Computed values

The reaction O-[C3H9Si]* + RuCp2 → O-Ru(C5H5)* + [C3H9Si]C5H5 (RuCp2 = bis(cyclopentadienyl)ruthenium) at a full inhibitor layer of (dimethylamino)trimethylsilane (bound by SiMe3(NMe2) + H* → SiC3H9* + C2H7N; 0.7 per nm²) on methylated amorphous SiO2 as a model for SiOCH, with 2.8 Si–CH3 nm⁻² and 1.4 OH nm⁻² (1.45 nm² supercell) was studied in ωB97M-V//r2SCAN+rVV10 (remark: not checked against measurements; one patch of a glass that a learned potential made; the slab may have a lower form), where its ΔE_rxn (separated reactants → adsorbed products) equals 2.66 eV and its E(separated products) − E(separated reactants) equals 3.57 eV.